Task: estimate the rev-vdW-DF2 result for Ti(CH3)Cl3 on the Si-terminated (111) facet of TiSi2 (C54 structure) after preadsorption of 3.7 N(CH3)2 per nm² (1.36 nm² cell).
Answer: intra-adsorbate Ti–C bond length 2.05 Å, intra-adsorbate C–H bond length 1.10 Å and longest Ti-Cl bond length in the adsorbate 2.23 Å